orthorhombic zinc metasilicate (ZnSiO₃) (Ibam), As-for-Zn substitution (AsZn), sublattice concentration 1/8
functional: HSE06
remark: doubtful: it includes the strain energy of another functional's geometry
substitution energy: 4.6 eV